Simulation summary

Task: estimate the SCAN result for CsSnBiBr6 (space group P312).
Answer: atomic volume 43.5 A^3/atom

Task: estimate the GGA-PBEsol result for CuGa2Te4 (space group P-42m).
Answer: E_f -0.19 eV atom⁻¹

Q: What does r²SCAN give for Na2Al2SeS3 (space group C2) (remark: doubtful)?
A: The hole effective mass (harmonic mean over directions) is 1.762 m0.

Q: What does GGA-PBEsol give for Ti6ZnGa (space group Pm-3)?
A: The E_f is -0.25 eV atom⁻¹.

Q: What does rVV10 give for Ti3Ni2Zn (space group P4/mmm) (strained +2.25% in shear between [001] and [110])?
A: The density of electronic states g(E) within roughly 0.2 eV on either side of the Fermi level is 1.358 states/eV per atom.

Q: What does GGA-PBEsol give for V2Re7 (space group P-3m1) (ε_biax = -0.8% in the (0001) plane)?
A: The atomic volume is 14.1 A^3/atom.

Q: What does MACE-MPA-0 (machine-learned potential) give for UAsTe (space group P4/nmm) (+4.5% biaxial (001) strain at constant perpendicular cell length)?
A: The lowest optical phonon frequency at Γ (imaginary shown as negative) is 51.56 cm^-1.

Q: What does PET-OMat-S (machine-learned potential) give for Ta7Cu6 (space group R-3m)?
A: The VRH shear modulus G is 69.15 GPa, the E_Hill is 184.0 GPa, the elastic constant C11 is 281.6 GPa, the elastic constant C12 is 150.7 GPa, the elastic constant C13 is 122.7 GPa and the elastic constant C33 is 277.8 GPa.

Task: estimate the vdW-DF-cx result for Hf2Pt6C (space group Fm-3m) (remark: doubtful: it includes the strain energy of another functional's geometry).
Answer: E_f -0.45 eV atom⁻¹

Task: estimate the r²SCAN result for Ca2SnPbAsP (space group P4mm) (ε_biax = +3% in the (001) plane).
Answer: theoretical band-gap energy 0.00 eV

Q: What does BEEF-vdW give for Ti2Al3Pt3 (space group R-3m)?
A: The atomic volume is 15.6 A^3/atom.

Task: estimate the PET-OMAD-S (machine-learned potential) result for Hg3Zn3Se4Te2 (space group P3m1).
Answer: E_f -0.35 eV atom⁻¹